MgEu in Pm-3m, no. 221, under uniaxial strain of -1% in the [001] direction
functional: PBE
net spin moment: 3.58 μB per atom

Mn2OS in R-3m, no. 166
functional: PBE
net spin moment: 0.00 μB per atom

Nb2VRu5B2 in P4/mbm, no. 127
functional: PBE
net spin moment: 0.00 μB per atom

CrNb3C2N2 in P-6m2, no. 187
functional: PBE
remark: not the ground state
net spin moment: 0.25 μB per atom